Si3Ge3N8 (R3) was studied in PET-OMat-S+D3(BJ) (machine-learned potential), where its lowest optical phonon at the zone centre (negative if imaginary) equals 167.8 cm⁻¹.